Calculated properties

## Ta2Nb2Se3S3 in Pm, no. 6
HSE06 results
density of states within about 0.4 eV of the Fermi level: 0.310 states/eV per atom
energy of mixing from Nb4Se3S3 and Ta4Se3S3 in the Pm structure: -5.986 meV/atom

## Zr6Si2O15F in P1, no. 1, close dopant pair
r2SCAN+D3(BJ)-ATM results
remark: doubtful
net spin moment of the cell: 0.001 μB
interaction energy of the pair (negative for attraction): 0.053 eV

## Ba2UMnS4O2 in I4/mmm, no. 139
PBEsol results
density: 5.687 g/cm³
mean distance to the nearest neighbour: 2.419 Å
lattice constant a: 7.172 Å
lattice constant c: 8.264 Å
mean distance from O to its 2 nearest neighbours: 2.066 Å
mean distance from S to its 2 nearest neighbours: 2.536 Å

## tetragonal perovskite SrHfO3, Mo_Sr center, site fraction 1/8
r2SCAN results
remark: doubtful: the cell's symmetry or starting geometry may have kept it from a lower structure
substitution energy: 7.8 eV

## HfPdAs in P-62m, no. 189, (10-10) surface plane, film 23.0 angstroms in thickness
MS-B86bl results
work function: 3.7 eV

## In3AlGa2As3Sb3 in P31m, no. 157
SevenNet-l3i5 (machine-learned potential) results
shear modulus (Hill average): 19.65 GPa
Young's modulus (Hill average): 51.44 GPa
highest zone-centre vibration of the computed cell: 309.0 cm⁻¹
energy of mixing from InGaAsSb and InAlAsSb in the P3m1 structure: -0.254 meV/atom
Poisson's ratio (Hill average): 0.309
Vickers hardness (empirical estimate): 2.967 GPa

## stannite Cu2ZnSiTe4 in I-42m, no. 121, Pb_Cu center, site fraction 1/8
HSE06 results
theoretical widest gap near the Fermi level: 0.419 eV
theoretical gap between filled and empty levels: 0.000 eV
lab value: undoped Cu2ZnSiTe4 (stannite, I-42m): band gap 1.47 eV (300 K, direct)

## GeSb2Se2Te2 in Cm, no. 8, Bi_Te center (next to 3 Ge and 3 Sb), site fraction 1/12
HSE06 results
remark: doubtful: it includes the strain energy of another functional's geometry
substitution energy: 0.7 eV

## Mg6VFeO8 in P4/mmm, neutral O vacancy (next to 2 Fe and 4 Mg), 32-atom cell, from the pure elements
PBEsol results
formation energy: 5.3 eV

## Ti2N2O in Cmc21, no. 36
PBEsol+DMFT results
largest lasting moment of a d shell in the paramagnet: 0.039 μB
largest instantaneous moment of a d shell: 1.325 μB

## Ti2CF2 in P-3m1
rVV10 results
density of states within about 0.4 eV of the Fermi level: 0.350 states/eV per atom

## Mg2NbAs3 in Cmc21
PBEsol results
formation energy: -0.3 eV per atom

## Ba3Al2GeSi in Imm2
HSE06 results
theoretical band gap: 0.0 eV

## SrCa5O6 in C2/m, no. 12
PBEsol results
hole mass (harmonic mean over directions): 0.816 m_e

## Ba4Rh2AgAuN2 in I4/mmm, no. 139
HSE06 results
volume: 25 Å³ per atom

## RuB2, (110) surface slab, roughly 7 Å in thickness, outermost B sites occupied by Al
HSE06 results
density of states within about 0.2 eV of the Fermi level: 0.108 states/eV per atom